r2SCAN+rVV10 with HSE06 band edges gives a Nb₃Si (100) [P4₂/n]/In₂O₃ (100) [Ia3̄] stack (remark: this method failed a lab check: a barrier's change between two metals on one substrate) an electron injection barrier of -0.67 eV and a hole injection barrier of 3.27 eV.
r2SCAN with HSE06's opening predicts that an a-SiO₂/largely crystalline HfO₂ stack with a dipole layer of CeO_x (remark: a learned potential made the glass) has a theoretical E_g(slab) of 2.709 eV.